First-principles data

According to PBE+SOC, the (001) surface of BeAu (P213, #198) (thickness t = 9.3 Å) has a work function of 4.8 eV.
At the DFT (LDA) level, a sheet of TaAsBr (R3m) (3 layers) (remark: doubtful) shows a work function of 4.1 eV.